AlSb2Te2BrCl4 [C2/c, #15]; a fit to the RPA's screening (on r2SCAN's bands); screening wave vector: 1.14 Å⁻¹
Cd5Se4S [P3m1]; a fit to the RPA's screening (on r2SCAN's bands); screening wave vector: 1.17 Å⁻¹
BeAl2SiN4 [Pc, #7]; a fit to the RPA's screening (on r2SCAN's bands); screening wave vector: 1.44 Å⁻¹
HfZr2N4 [Cmcm, #63]; a fit to the RPA's screening (on r2SCAN's bands); screening wave vector: 1.46 Å⁻¹
double perovskite Ca3WO6; a fit to the RPA's screening (on r2SCAN's bands); screening wave vector: 1.41 Å⁻¹
YMoN2 [P-1]; a fit to the RPA's screening (on r2SCAN's bands); screening wave vector: 1.49 Å⁻¹
SbSiTe3 [R-3, #148]; a fit to the RPA's screening (on r2SCAN's bands); screening wave vector: 1.13 Å⁻¹
GaAl2N3 [Cmc21]; a fit to the RPA's screening (on r2SCAN's bands); screening wave vector: 1.40 Å⁻¹